Calculated properties

1. Sc8Rh in I4/mmm: r²SCAN interband ε2 (0.5 eV) 63, interband ε2 (0.75 eV) 42, interband ε2 (1 eV) 33, interband ε2 (1.25 eV) 28, interband ε2 (1.5 eV) 22, interband ε2 (2 eV) 13
2. tetragonal LaNiIrAs2 in No. 129: r²SCAN shear modulus 75.1 GPa, Young's modulus 192 GPa, Poisson ratio 0.28, density 10.2 g/cm³, hydrostatic bulk modulus 145 GPa, universal anisotropy index 0.19
3. triclinic C12H22O6Zn in No. 2: r2SCAN+rVV10 electrons per atom (filled shells, O 2p) 4.8, band centre from the valence band top (filled shells, O 2p) -3.88 eV
4. monoclinic C7H14O6 in No. 5: HSE06 calculated least direct gap 6.65 eV, calculated band gap with spin-orbit coupling 6.63 eV
5. orthorhombic La2OSe2 in No. 62: r2SCAN+rVV10 electrons per atom (filled shells, La 5d) 1.5, band centre from the valence band top (filled shells, La 5d) -2.61 eV, electrons per atom (filled shells, La 4f) 0.2, band centre from the valence band top (filled shells, La 4f) -1.61 eV, electrons per atom (filled shells, O 2p) 4.7, band centre from the valence band top (filled shells, O 2p) -2.90 eV
6. orthorhombic Y3ScP4 in No. 65: r²SCAN permittivity at 633 nm (ε1) 8.2, permittivity at 633 nm (ε2) 11
7. trigonal CsLiThF6 in No. 149: HSE06 calculated band gap 8.24 eV
8. orthorhombic Sr2LaAu3 in No. 65: r²SCAN formation energy -0.80 eV/atom
9. Ra2PbF6 in Immm: r²SCAN electrons per atom (filled shells, Pb 6s) 1.9, band centre from the valence band top (filled shells, Pb 6s) -4.34 eV, electrons per atom (filled shells, Pb 6p) 0.7, band centre from the valence band top (filled shells, Pb 6p) -2.78 eV, electrons per atom (filled shells, F 2p) 5.8, band centre from the valence band top (filled shells, F 2p) -1.98 eV
10. NaErO2 in C2/c: r²SCAN mean Bader charge (Na) 0.86 e, mean Bader charge (Er) 2.12 e, mean Bader charge (O) -1.49 e
11. Nb2GaN in P63/mmc: r²SCAN permittivity at 633 nm (ε1) 11, permittivity at 633 nm (ε2) 34
12. hexagonal Cu2TiIn in No. 194: r²SCAN colour CIELAB (L*) 76, colour CIELAB (a*) -3, colour CIELAB (b*) 5, colour CIELAB (C*) 6